First-principles data

With r2SCAN+rVV10, we obtain for the reaction O-H* + ZnEt2 → O-ZnEt* + C2H6 (ZnEt2 = diethylzinc) on amorphous HfO2 with 6.7 OH per 100 Å² of surface (simulation cell cross-section 1.19 nm²) (remark: one patch of a glass that a learned potential made) a length of the Zn-O bond created by the reaction, measured in the product of 1.97 Å.